(103)-oriented SrPd₂Ga₂ surface (P4/nmm, tetragonal) | r2SCAN meta-GGA | surface energy σ: 0.93 J/m²
SiSe₂ (P2₁/c, monoclinic) | HSE06 hybrid DFT | calculated bandgap: 3.09 eV [measured: SiSe2 (phase not stated): band gap = 2.4 eV]
Zn2GeSe4 (I-42m), bands: r2scan, direction: fastest, kelvin: 300, field: 100, length: 50 | Monte Carlo on r2SCAN's valleys | electron drift mobility in the field direction from Monte Carlo simulation: 200 cm² V⁻¹ s⁻¹
LiHfSe₂ (P3̄m1, trigonal) | r2SCAN meta-GGA | G-modulus: 40 GPa | Young's modulus E: 97 GPa
MnTi2S6 (P-3m1) | r2SCAN meta-GGA | volumetric mass density: 3.18 g/cm^3 | energy relative to competing phases: 1 meV per atom | cohesion energy: 4.61 eV per atom
PrSi (Pnma, orthorhombic) | PBEsol with the coupling to phonons | Sommerfeld coefficient: 4.77 mJ/(mol K²)
RbInTe2 (I4/mcm) | perturbation theory (r2SCAN) | high-frequency dielectric constant ε_∞ used in the AMSET calculation: 6.1
CdNpO₄ (Cmmm, orthorhombic) | r2SCAN, with HSE06's ε∞ | highest Γ-point phonon frequency including LO–TO splitting: 811 cm⁻¹ | static birefringence: 1.504
Sc₂ZnGe₂ (P4/mbm, tetragonal) | r2SCAN meta-GGA | volumetric mass density: 5.51 g/cm^3 | energy relative to competing phases: 19 meV per atom | cohesion energy: 4.17 eV per atom | electronic DOS g(E_F): 0.33 per eV per atom
Li₂Ga₇ (R3m, rhombohedral) | G0W0 with spin-orbit coupling | calculated bandgap: 0.20 eV
(100)-oriented Hg₃BeSe₄ surface (P4̄3m, cubic) | r2SCAN+rVV10 | surface energy σ: 0.30 J/m²
ordered BeGeAs₁.₅P₀.₅ (C2, monoclinic) | r2SCAN+rVV10 | calculated minimum direct band gap: 1.32 eV